Computed values

Measurements on GaSb (F-43m) find an electron affinity of 4.06 eV (approximate value). According to LAK, the 2H-GaSb (101̄0) surface (film 14.9 angstroms in thickness) has an E_vac − E_CBM of 3.8 eV.

At the HSE06@PBE level, a sheet of BiSbTe3 [P21/m] (1 layer) shows an E_vac − E_CBM of 4.0 eV.

According to r2SCAN meta-GGA, a sheet of Sb4Se3Te3 [Pm] (3 layers) (remark: doubtful) has an E_vac − E_CBM of 5.0 eV.

As measured, PbS (Fm-3m) has an electron affinity of 4.6 eV (300 K). According to SCAN, the (001) surface of galena (PbS) [Fm-3m] (15.0 Å film) has an E_vac − E_CBM of 3.5 eV.